First-principles data

With DFT-PBEsol, we obtain for Cu2GaAsSe4 (I-42m) a lowest optical phonon at the zone centre (negative if imaginary) of 42.78 cm⁻¹.

Calculations on MgZn3STe3 (Amm2) with DFT-r2SCAN yield a calculated band gap of 1.0 eV.

Calculations on GaAlNSb (P3m1) with DFT-r2SCAN yield an energy of formation of -0.4 eV/atom.

With DFT-PBEsol, we obtain for Cd6SeTe5 (P-4m2) an elastic constant C13 of 37.03 GPa, an elastic constant C33 of 53.02 GPa, an elastic constant C44 of 19.79 GPa, a Poisson's ratio (Hill average) of 0.350, a longitudinal speed of sound in a polycrystal of 3.263 km/s and a transverse speed of sound in a polycrystal of 1.566 km/s.